crystal & symmetry & system & theory & remark & result & experiment \\
\hline
3BS (Pb4O2(SO4)(OH)2) & - & - & HSE06 & - & clamped-ion dielectric permittivity ε(∞) 3.89; RI 1.97; birefringence 0.122; below-gap reflectance 0.107; electronic dipole polarizability 26.6 Å³ per formula unit & refractive index = 2.1 (powder) \\
BaCoF4 & Cc & - & PBEsol+U & - & clamped-ion dielectric permittivity ε(∞) 2.65; phonon contribution to the static permittivity 10.3; RI 1.63; birefringence 0.057; below-gap reflectance 0.057; electronic dipole polarizability 7.50 Å³ per formula unit & - \\
NaBaIrH6 & F-43m & - & r²SCAN & signs depend on the cell's orientation & piezoelectric charge constant (d14) -39.0 pC/N & - \\
ordered Sn0.25Ge0.75Te & R3m & - & r2SCAN + SOC & The undoped crystal's own electrons and holes change the coefficient by 10 μV/K or more up to 10¹⁸ per cm³ at 300 K, up to 10¹⁹ at 600 K and up to 10¹⁹ at 900 K, and the second set's often at heavier doping and lower temperature too. Those values hang on the gap, and on giving electrons and holes the same relaxation time. r2SCAN usually makes a gap too narrow. HSE06 gives these bands a gap of 0.17 eV & Seebeck coefficient S (undoped, DOS scattering, 300 K) 197 uV/K; Seebeck coefficient S (undoped, DOS scattering, 600 K) 108 uV/K; Seebeck coefficient S (undoped, DOS scattering, 900 K) 75 uV/K & - \\
Ta6S & P-1 & 300 K & r²SCAN & - & median mean free path Λ of thermal energy carriers 60 nm; median v_g of heat-carrying phonons 2.2 km s⁻¹; median phonon lifetime (heat-carrying modes) 26 ps & - \\
CaMn2Sb2 & P-3m1 & - & r2SCAN+rVV10 & - & mass-specific isochoric heat capacity at 298 K 0.304 J/(g K) & - \\
BaLaCuSe3 & Pnma & 300 K & r2SCAN+rVV10 & - & phonon frequency below which 50% of the heat is carried for a grain size of 100 nm 43 cm-1; phonon frequency below which 90% of the heat is carried for a grain size of 100 nm 113 cm-1 & - \\
LiCeO2 & P2_1/c & 300 K & r2SCAN+U & - & phonon frequency below which 50% of the heat is carried for a grain size of 100 nm 63 cm-1; phonon frequency below which 90% of the heat is carried for a grain size of 100 nm 324 cm-1 & - \\
MgB2C2 & Cmce & n-type carriers & HSE06 + SOC & - & absolute Seebeck coefficient S(T = 900 K) at doping level N = 1e+18 cm⁻³ -728 uV/K; absolute Seebeck coefficient S(T = 900 K) at doping level N = 1e+19 cm⁻³ -530 uV/K; absolute Seebeck coefficient S(T = 900 K) at doping level N = 1e+20 cm⁻³ -335 uV/K; absolute Seebeck coefficient S(T = 900 K) at doping level N = 1e+21 cm⁻³ -160 uV/K & - \\
MnFeGe & P-3m1 & 600 K & r²SCAN & - & cubic anharmonic force as a percentage of the harmonic force at classical thermal displacements 25; 4ph percentage of the scattering rate of heat-carrying modes 21; percentage contribution of tunneling to thermal conductivity 22 & - \\
PdAl & P2_13 & 300 K & r²SCAN & - & cubic anharmonic force as a percentage of the harmonic force at classical thermal displacements 17; 4ph percentage of the scattering rate of heat-carrying modes 4; percentage contribution of tunneling to thermal conductivity 1 & - \\
Ag2Sc2ZrS6 & P-31m & n-type carriers & r2SCAN + SOC & The undoped crystal's own electrons and holes change the coefficient by 10 μV/K or more up to 10¹⁸ per cm³ at 900 K, and the second set's often at heavier doping and lower temperature too. Those values hang on the gap, and on giving electrons and holes the same relaxation time. r2SCAN usually makes a gap too narrow. HSE06 gives these bands a gap of 1.69 eV & absolute Seebeck coefficient S(T = 600 K) at doping level N = 1e+18 cm⁻³ -650 uV/K; absolute Seebeck coefficient S(T = 600 K) at doping level N = 1e+19 cm⁻³ -452 uV/K; absolute Seebeck coefficient S(T = 600 K) at doping level N = 1e+20 cm⁻³ -260 uV/K; absolute Seebeck coefficient S(T = 600 K) at doping level N = 1e+21 cm⁻³ -100 uV/K & - \\
BiNb3(PO4)6 & R3 & - & r²SCAN & - & powder SHG coefficient 1.58 pm/V; largest nonlinear optical coefficient d with fundamental and second harmonic polarised in the same direction 2.17 pm/V; Miller coefficient 0.113 pm/V & - \\
SrLu2O4 & Pnma & - & r²SCAN & - & highest polar longitudinal optical phonon frequency 624 cm-1 & - \\
CsUO3F & P2_1/m & - & r²SCAN & - & maximum phonon wavenumber 888 cm-1; highest zone-center longitudinal optical phonon frequency 888 cm-1; phonon band center 269 cm-1; Debye temperature θ_D from the average phonon frequency 516 K; maximum phonon gap width Δω_max 154 cm-1; vibrational zero-point energy 50.0 meV/atom & - \\
SnTeSe & C2/m & 600 K & r2SCAN+rVV10 & - & median group speed of heat-carrying modes in the direction of poorest heat conduction 0.96 km s⁻¹; τ_median of heat carriers along the axis of smallest κ 20 ps & - \\